r2SCAN gives Si2 Ta1 V1 (space group R-3m) a heat of formation of -0.01 eV atom⁻¹.

PET-OMat-S (machine-learned potential) predicts that Ba1 In2 Te4 (space group I422) has a heat of formation of -0.78 eV atom⁻¹.

HSE06 predicts that Cu3 Mo13 (space group Amm2) has a heat of formation of 0.25 eV atom⁻¹.

HSE06 gives RuNi3Al4 (space group P4/mmm) a heat of formation of -0.78 eV atom⁻¹.

r2SCAN predicts that Al1 As4 In5 Sb2 (space group Pmm2) has a heat of formation of -0.34 eV atom⁻¹.

r2SCAN predicts that S2 Se2 Te3 Zn7 (space group R3m) has a heat of formation of -0.71 eV atom⁻¹.

BEEF-vdW predicts that Co7 Rh1 (space group Fm-3m) has a heat of formation of 0.04 eV atom⁻¹.

AM05 gives As1 S2 Sc1 (space group C2/c) (remark: doubtful: it includes the strain energy of another functional's geometry) a heat of formation of -0.92 eV atom⁻¹.

r²SCAN-L gives Au2 Cu1 In1 (space group Pmmn) (remark: doubtful: it includes the strain energy of another functional's geometry) a heat of formation of -0.08 eV atom⁻¹.

r2SCAN predicts that Zr2PdMn3Al2 (space group P3m1) (spins ferromagnetic) has a heat of formation of -0.33 eV atom⁻¹.

BEEF-vdW gives spinel ZnTi2O4 (remark: doubtful: the cells may be in different spin or electronic states, so their differences needn't come from the stated change) a heat of formation of -2.51 eV atom⁻¹.

PBEsol predicts that H1 Mg1 P1 Ra1 (space group P3m1) has a heat of formation of -0.74 eV atom⁻¹.